First-principles data

S on Si's site next to interstitial Cl in diamond cubic Si (Fd-3m) (charge 0, spin 1/2, about Cs symmetry, nucleus: Si with 3 Si at 2.30 to 2.31 Å, with the most spin) was studied in DD-PBE0 on HSE06 geometries (remark: the isotropic part lacks core polarization), where its ²⁹Si Fermi contact term equals -67.1 MHz and its A_dip(²⁹Si) (A∥ = A_iso + 2A_dip) equals -45.8 MHz.